DFT results

Compound, Space group, System, Method, Remark, Result
Mg3La4Y, P4/mmm, "(110) surface, 5.4 Å film", hybrid DFT (HSE06), doubtful: it includes the strain energy of another functional's geometry, surface energy 0.80 J m⁻²
BaGa₄O₇, Pmn2₁, -, DFT (LDA), doubtful: it includes the strain energy of another functional's geometry, ΔE_f -2.39 eV per atom
Cs2Sr2AsBi, P4mm, "neutral As interstitial, 24-atom cell", TASK, -, net spin magnetic moment per cell 1 μB; highest spin magnetic moment among all atomic sites 0.224 μB
Al₆InN₇, Imm2, -, DFT-PBEsol, -, calculated largest gap near E_F 2.335 eV; calculated energy of the lowest unoccupied state relative to the highest occupied state 2.335 eV
Au₃SbSn₂(010) surface, C2/c, 8.5 Å thick film, hybrid DFT (HSE06), -, work function 4.48 eV
Cu₄Pt₃, R3, -, rev-vdW-DF2, -, density of states within about 0.4 eV of the Fermi energy 0.740 states/eV per atom
AlCu₂InS₄(100) surface, I-42m, 13.5 Å thick film, hybrid DFT (HSE06), -, calculated lowest direct bandgap 1.784 eV
Y2I3, C2/m, "Zr substituting for Y (9-fold site), 1 in 12", PET-OMat-S+D3(BJ) (machine-learned potential), -, ΔE_sub 1.14 eV